HISS run on MoLuRa₂O₆ [I4/mmm] (remark: doubtful: the run may have ended in a false, metastable or unconverged electronic or spin state) finished: DOS within ~0.4 eV of E_F = 0.228 states/eV per atom
optB88-vdW run on ordered Ba₀.₇₅Ca₀.₂₅ [P4/mmm], (110)-oriented surface, d_slab = 10.1 Å (remark: doubtful: it includes the strain energy of another functional's geometry) finished: surface energy γ = 0.39 J/m^2
DFT (PBEsol) run on Rh₂Mn₃Se₈ [C2/m] (remark: not the ground state) finished: atomic volume = 20.6 Å^3/atom
PBEsol+SOC run on RuCo2Ni2RhAl6 [Pmm2] finished: DOS within ~0.4 eV of E_F = 0.420 states/eV per atom, maximum local spin moment = 0.450 Bohr magnetons, largest absolute orbital contribution to an atom's magnetic moment = 0.021 Bohr magnetons
DFT (PBEsol) run on In₂Rh₃Mg [Cmmm], (010)-oriented surface, d_slab = 6.7 Å finished: surface energy γ = 1.65 J/m^2
r2SCAN meta-GGA run on C49 hafnium digermanide, (100)-oriented surface, d_slab = 7.6 Å finished: DOS within ~0.2 eV of E_F = 0.640 states/eV per atom
optB86b-vdW run on PtRh₂Ru [I4/mmm], (100)-oriented surface, d_slab = 5.7 Å finished: DOS within ~0.2 eV of E_F = 1.404 states/eV per atom
HSE06 hybrid DFT run on Co₄Ru₂Ni₂Si₃Ge [Pm] finished: calculated E_gap = 0.00 eV